DFT results

crystal  symmetry  method  result
K3Er3SnS8  R-3m  r2SCAN+rVV10  S 3p orbital occupancy per atom 4.9; occupied S 3p band centre relative to the VBM -1.55 eV
BaAu11Sn  C2/m  DFT-r2SCAN  E_f -0.22 eV/atom
Nb6RuZn  Pm-3  DFT-r2SCAN  Nb 4d projected DOS at the Fermi level (states/eV per Nb atom) 0.62; Ru 4d projected DOS at the Fermi level (states/eV per Ru atom) 0.23; Zn 3d projected DOS at the Fermi level (states/eV per Zn atom) 0.028
CuFeCrO4  P4122  DFT-HSE06  largest unsigned sphere-projected magnetic moment among iron sites 4.04 μB; largest unsigned sphere-projected magnetic moment among chromium sites 2.45 μB; largest unsigned sphere-projected magnetic moment among copper sites 0.73 μB; largest unsigned sphere-projected magnetic moment among oxygen sites 0.18 μB